At the DFT (r2SCAN) level, an In atom (bonded to 5 O; 3.39 Å from the defect) at interstitial H (charge -1; as a hydroxyl; nearest metals Zn at 2.4 Å, Zn at 2.5 Å, Ga at 2.5 Å, Zn at 2.9 Å and Zn at 3.1 Å) in a-InGaZnO₄ obtained at a quenching rate of 270 K ps⁻¹ (remark: such values missed their lab check, which had only other elements; a learned potential made the glass; metals trap two of the electrons, and in HSE06 such forms are almost never as stable as charge +1) shows a ¹¹⁵In quadrupolar coupling constant C_Q of -145 MHz and an asymmetry parameter of the nuclear quadrupole interaction of 0.84.
According to LAK on r2SCAN geometries, an In atom (bonded to 5 O; 3.97 Å from the defect) at an O vacancy holding one H (charge -1; as H on metal; the missing O was bonded to 1 In, 1 Ga and 2 Zn; nearest metals In at 1.8 Å, Zn at 2.0 Å, Zn at 2.3 Å, Ga at 2.7 Å and Ga at 3.5 Å) in amorphous In-Ga-Zn oxide (In:Ga:Zn = 2:1:1) (remark: such values missed their lab check, which had only other elements; a learned potential made the glass; it may ionize in a larger cell; metals trap two of the electrons, and in HSE06 such forms are almost never as stable as charge +1) has a ¹¹⁵In quadrupolar coupling constant C_Q of -282 MHz.
According to LAK on r2SCAN geometries, an In atom (with a share of the trapped electrons; neighbours O at 2.15, 2.17, 2.24 and 2.28 Å; nearest metal In at 3.05 Å; 2.03 Å from the defect) at an O vacancy (charge 0; the missing O was bonded to 4 In; nearest metals In at 2.0 Å, In at 2.0 Å, In at 2.5 Å, In at 3.0 Å and Zn at 3.4 Å) in amorphous oxide with a metal composition of In:Ga:Zn = 10:1:1 (remark: such values missed their lab check, which had only other elements; a learned potential made the glass; it may ionize in a larger cell) has a ¹¹⁵In quadrupolar coupling constant C_Q of -165 MHz and an asymmetry parameter of the nuclear quadrupole interaction of 0.47.
According to LAK on r2SCAN geometries, an In atom (bonded to 6 O; 3.40 Å from the defect) at interstitial H (charge -1; as a hydroxyl; nearest metals In at 2.2 Å, In at 2.4 Å, In at 2.5 Å, In at 3.0 Å and In at 3.4 Å) in non-crystalline In₂O₃ (remark: such values missed their lab check, which had only other elements; a learned potential made the glass; it may ionize in a larger cell; metals trap two of the electrons, and in HSE06 such forms are almost never as stable as charge +1) has a ¹¹⁵In quadrupolar coupling constant C_Q of -190 MHz.
At the LAK on r2SCAN geometries level, an In atom (bonded to 6 O; 3.72 Å from the defect) at interstitial H (charge -1; as H on metal; nearest metals Zn at 1.7 Å, In at 2.3 Å, In at 2.4 Å, In at 2.5 Å and In at 3.0 Å) in amorphous oxide with a metal composition of In:Ga:Zn = 4:1:1 (remark: such values missed their lab check, which had only other elements; a learned potential made the glass; usually not the lowest form at this charge; includes a lasting rearrangement of the glass; the sign means little, as η is near 1) shows a ¹¹⁵In quadrupolar coupling constant C_Q of 105 MHz.
According to r2SCAN with semicore states, an In atom (bonded to 6 O at 2.16 to 2.28 Å) in amorphous oxide with a metal composition of In:Ga:Zn = 2:1:2 (pristine structure from quench run 2) (remark: such values missed their lab check, which had only other elements; a learned potential made the glass) has a ¹¹⁵In quadrupolar coupling constant C_Q of 152 MHz.